{"compound": "Si(100)-(2×1), with one F on each dimer atom", "system": "one impact of a neutral 5 eV F atom, incident along the normal, aimed at a point 0.1 Å from the highest Si atom, on a line that passes 0.59 Å from F 1.5 Å above the top and 0.10 Å from Si at the top, slab at 0 K", "method": "PBEsol on r2SCAN geometries", "remark": "not checked against measurements; one trajectory, not a mean", "lasting energy change of the relaxed slab holding the F and whatever left it, at rest, relative to the untouched slab and the free projectile [eV]": -4.03}
{"compound": "Mo(110) + 0.5 ML O (3-fold hollow, 2×1)", "system": "one impact of a neutral 35 eV Ar atom, incident along the normal, aimed at a point 0.1 Å from the highest atom, which is O, on a line that passes 0.10 Å from O 1.1 Å above the top and 1.65 Å from Mo at the top, slab at 0 K", "method": "PBEsol on r2SCAN geometries", "remark": "not checked against measurements; one trajectory, not a mean", "ΔE from the pre-impact slab and free projectile to the relaxed slab and everything that left it, at rest [eV]": 3.20}
{"compound": "monoclinic HfO2(-111) hydroxylated with 2.3 nm⁻² terminal and 2.3 nm⁻² bridging OH, then with 3.1 nm⁻² of the OH exchanged for Cl", "system": "one impact of a neutral 50 eV Ar atom, incident along the normal, aimed at a point 0.1 Å from the highest Hf atom, on a line that passes 1.87 Å from O at the top and 0.10 Å from Hf 1.0 Å below the top, slab at 0 K", "method": "r²SCAN", "remark": "not checked against measurements; the pseudopotentials make the closest collision's repulsion too high; one trajectory, not a mean; too near zero to tell its sign", "ΔE from the pre-impact slab and free projectile to the relaxed slab and everything that left it, at rest [eV]": 0.12}
{"compound": "rearranged amorphous Al2O3 with F", "system": "one impact of a neutral 25 eV Ar atom, incident along the normal, aimed at a point 0.1 Å from the highest atom, which is F, on a line that passes 0.07 Å from F 1.3 Å above the top and 0.98 Å from Al at the top, slab at 0 K", "method": "r2SCAN+rVV10 on r2SCAN geometries", "remark": "not checked against measurements; one trajectory, not a mean; a learned potential made the glass", "ΔE from the pre-impact slab and free projectile to the relaxed slab and everything that left it, at rest [eV]": 1.59}
{"compound": "α-quartz SiO2(0001) with 9.7 geminal silanols per nm² after 9.7 OH per nm² were exchanged for Cl", "system": "one impact of a neutral 25 eV Ar atom, incident along the normal, on a line that passes 1.93 Å from Cl 0.7 Å above the top and 0.54 Å from O 1.4 Å below the top, slab at 0 K", "method": "r2SCAN+rVV10 on r2SCAN geometries", "remark": "not checked against measurements; a longer run might end differently; one trajectory, not a mean; too near zero to tell its sign", "lasting energy change of the relaxed slab holding the Ar and whatever left it, at rest, relative to the untouched slab and the free projectile [eV]": -0.08}